DFT results

Task: estimate the DFT (r2SCAN) result for an O atom (bonded to 1 In, 1 Ga and 1 Zn; 3.88 Å from the defect) at an O vacancy (charge +2; the missing O was bonded to 2 In and 1 Ga; nearest metals In at 2.2 Å, Ga at 2.3 Å, Zn at 2.8 Å and In at 3.3 Å) in a-InGaZnO4 at a low density of 4.75 g/cm³ (remark: such values missed their lab check; a learned potential made the glass; includes a lasting rearrangement of the glass).
Answer: nuclear quadrupole coupling constant C_Q of ¹⁷O 4.44 MHz and electric field gradient asymmetry parameter 0.27